Simulation summary

[PBEsol] MoRh₈Ta (space group No. 65), under biaxial strain of -2% in the (001) plane: DOS within ~0.2 eV of E_F = 1.064 states/eV per atom, energy relative to the unstrained structure = 14.90 meV/atom, mean in-plane stress (negative in compression) = -8.752 GPa
[LDA] AlAs₂Ga₃N₂ (space group No. 160): DOS within ~0.2 eV of E_F = 0.130 states/eV per atom
[r2SCAN] Mn₅SeTe₄ (space group No. 119), ferromagnetic (100) planes stacked antiferromagnetically: highest spin moment of any atom = 4.464 Bohr magnetons, E − E_FM (FM-initialized reference) = -103.8 meV per Mn atom
[PBEsol] Au₂Cd₃Y₃ (space group No. 189): formation enthalpy = -0.61 eV per atom
[PET-OMat-S (machine-learned potential)] GeLa₂SiZn₂ (space group No. 187): formation enthalpy = -0.68 eV per atom
[PBEsol] Be2Zn5S7 (space group R3m): atomic volume = 17.8 Å³ per atom
[PBEsol] BaCuScSe₃ (space group No. 63), uniaxial strain ∥ [100]: -1.5%: atomic volume = 23.1 Å³ per atom
[HSE06] AuIn₄Ni₂ (space group No. 166): formation enthalpy = -0.17 eV per atom